Computed values

Within r2SCAN+rVV10, SiH2Cl2 adsorbed on GaN(0001), with three F for every four top Ga atoms (coverage 0.95 per nm², intact) (remark: the slab has an unscreened polarization field; at best metastable, as a reacted form is lower in r2SCAN+rVV10; a bond of the surface opens) is found to have a shortest bond from adsorbate Cl to surface Ga of 2.33 Å, a shortest bond from adsorbate Si to surface F of 1.65 Å, a largest change in d(Si–Cl) from the free to the adsorbed molecule of 0.275 Å and a largest change in d(Si–H) from the free to the adsorbed molecule of 0.049 Å.